* rhombohedral PdCoO$_2$(0001)/hexagonal WSe$_2$(0001): r²SCAN+rVV10 minimum atom–atom distance between film and substrate 2.42 Å, interface dipole Δ 0.21 eV
* α-Al(110)/trigonal BaZnO$_2$(01$\bar{1}$2): r²SCAN+rVV10 minimum atom–atom distance between film and substrate 1.71 Å, interface dipole Δ 0.60 eV
* orthorhombic ScGe$_2$(010)/tetragonal GeO$_2$(100): r²SCAN+rVV10 minimum atom–atom distance between film and substrate 1.99 Å, interface dipole Δ -2.76 eV
* Cmcm SrSn(010) on P63/mmc InSe(0001): r²SCAN+rVV10 minimum atom–atom distance between film and substrate 3.13 Å, interface dipole Δ -2.24 eV
* orthorhombic IrSi(101)/orthorhombic Cs$_2$S$_3$(110): r²SCAN+rVV10 minimum atom–atom distance between film and substrate 2.11 Å, interface dipole Δ 2.10 eV
* P63/mcm Ti5Si3(10-10) on P2/c ZnWO4(110): r²SCAN+rVV10 minimum atom–atom distance between film and substrate 1.95 Å, interface dipole Δ -1.27 eV
* orthorhombic PtSi(101)/zircon-type HfSiO$_4$(101): r²SCAN+rVV10 minimum atom–atom distance between film and substrate 1.70 Å, interface dipole Δ 0.78 eV
* orthorhombic TiGe$_2$(010)/rhombohedral Ga$_2$O$_3$(0001): r²SCAN+rVV10 minimum atom–atom distance between film and substrate 2.20 Å, interface dipole Δ 0.37 eV
* orthorhombic CoB(210)/cubic C(100): r²SCAN+rVV10 minimum atom–atom distance between film and substrate 1.58 Å
* orthorhombic ZrSi(111)/rhombohedral RbSmSe$_2$(10$\bar{1}$4): r²SCAN+rVV10 minimum atom–atom distance between film and substrate 2.79 Å, interface dipole Δ 0.88 eV
* monoclinic BiSe$_2$(100)/cubic C(110): r²SCAN+rVV10 minimum atom–atom distance between film and substrate 2.04 Å
* MAX-phase Ti$_2$AlN(0001)/hexagonal CdS(10$\bar{1}$0): r²SCAN+rVV10 minimum atom–atom distance between film and substrate 2.42 Å, interface dipole Δ 0.11 eV
* monoclinic Ir$_4$Si$_5$(001)/tetragonal BaHfN$_2$(001): r²SCAN+rVV10 minimum atom–atom distance between film and substrate 1.77 Å, interface dipole Δ 4.13 eV
* P4/mmm TiAl(110) on P21/c ZrO2(111): r²SCAN+rVV10 minimum atom–atom distance between film and substrate 1.90 Å, interface dipole Δ 0.40 eV
* hexagonal WC(10$\bar{1}$0)/rhombohedral MgCN$_2$(01$\bar{1}$2): r²SCAN+rVV10 minimum atom–atom distance between film and substrate 1.51 Å, interface dipole Δ 1.36 eV
* hexagonal La(0001)/orthorhombic InS(010): r²SCAN+rVV10 minimum atom–atom distance between film and substrate 2.73 Å, interface dipole Δ -2.40 eV